Computed values

low-density a-InGaZnO4 model with ρ = 4.75 g·cm⁻³, Zn atom (bonded to 4 O at 1.85 to 2.03 Å), defect-free, melt-quenched sample 7 by HSE06 on r2SCAN geometries (remark: such values missed their lab check; a learned potential made the glass) -> C_Q (e²qQ/h) of ⁶⁷Zn -30.3 MHz